First-principles data

## Ca2Zn3 (P-3m1)
PET-OMat-S (machine-learned potential) results
remark: without LO-TO splitting
highest zone-center phonon frequency: 205 cm-1

## monoclinic LiHgBr<sub>3</sub> (C2/m), (001) biaxial strain, ε<sub>∥</sub> = +1%, ε<sub>⊥</sub> = 0
CHGNet 0.3.0+D3(BJ) (machine-learned potential) results
remark: without LO-TO splitting
highest zone-center phonon frequency: 216 cm-1

## Nb4B2SnS (P-6m2)
r²SCAN results
remark: without LO-TO splitting
highest zone-center phonon frequency: 648 cm-1

## cubic SrAlF<sub>6</sub> (Fm-3m), constrained to the CaAlF<sub>6</sub> lattice
GGA-PBEsol results
remark: without LO-TO splitting
highest zone-center phonon frequency: 683 cm-1